Within r2SCAN meta-GGA, BaSn2IF5 [Pmma] is found to have a hull distance of 0.0 meV per atom, an energy of cohesion of 4.31 eV per atom, a density ρ of 5.36 g/cm3 and a formation energy with SOC of -2.722 eV per atom.
Within r2SCAN meta-GGA, Zr2As3Se [P4mm] is found to have a (ρλ)_max (worst transport axis) of 199 ×10⁻¹⁶ Ω m².
SrLa2Mn2O7 [I4/mmm] was studied in r2SCAN+U, where its imaginary dielectric function ε2 (interband only) at 0.5 eV equals 3.0, its imaginary dielectric function ε2 (interband only) at 0.75 eV equals 3.9, its imaginary dielectric function ε2 (interband only) at 1 eV equals 2.6, its imaginary dielectric function ε2 (interband only) at 1.25 eV equals 3.1, its imaginary dielectric function ε2 (interband only) at 1.5 eV equals 9.6 and its imaginary dielectric function ε2 (interband only) at 2 eV equals 2.6.
Tl2ZnCl4 [P2_1/m] was studied in r2SCAN+rVV10 shifted to the HSE06 gap, where its real part of the refractive index for E ∥ b at 589 nm equals 1.98, its refractive index at 589 nm nearly parallel to a* equals 2.01 and its principal refractive index at 589 nm (axis inclined 6° to c) equals 2.05.
Rb2PtAs2 [Cmcm] was studied in r2SCAN + SOC, where its r2SCAN gap with SOC equals 0.60 eV.
Cs3KIn2Br6 [C2/m] was studied in r2SCAN+rVV10 shifted to the HSE06 gap, where its zero-frequency electronic refractive index equals 1.86, its high-frequency dielectric constant ε∞ equals 3.48, its optical constant n at 589 nm equals 1.93, its Δn (long-wavelength limit) equals 0.040, its Δn(589 nm) equals 0.046 and its constringence equals 17.
Within r2SCAN+rVV10, Mn2SeBr2 [R-3m] is found to have a separation of the two highest valence bands in the VBM spin channel of 0.00 eV.
Within r2SCAN shifted to the HSE06 gap, Ba2Cu(AsO4)2 [P-1] is found to have a principal refractive index at 589 nm (axis inclined 45° to c) of 1.72, a refractive index at 589 nm for light polarized at 21° to a of 1.79 and an index of refraction at 589 nm along a principal axis tilted 31° from b of 1.80.
La2Pt2Au3 [C2/m] was studied in r2SCAN meta-GGA, where its main component Vzz of the EFG tensor at La equals 6.85 ×10²¹ V/m², its lanthanum electric field gradient (EFG) asymmetry parameter equals 0.70, its La NQCC (absolute value) equals 34.1 MHz and its highest nuclear quadrupole resonance frequency of lanthanum equals 6.93 MHz.
FeNi6Pt [P-6m2] was studied in r2SCAN meta-GGA, where its formation energy equals -0.1 eV per atom.
Within r2SCAN meta-GGA, CoC4N6 [Pnnm] is found to have an average Co Bader charge of 1.44 e, an average C Bader charge of 1.77 e and an average N Bader charge of -1.42 e.
Within r2SCAN meta-GGA, MoO3 [Pm-3m] is found to have an electron effective mass of 0.24 mₑ.